First-principles data

formula	theory	remark	thermodynamic threshold (T = 0 K) [eV]
the gas-phase dissociative electron attachment e⁻ + AlH2(OSiH3) → AlH(OSiH3)⁻ + H	B2GP-PLYP-D3(BJ)//ωB97X-D3(BJ)	not checked against measurements	2.30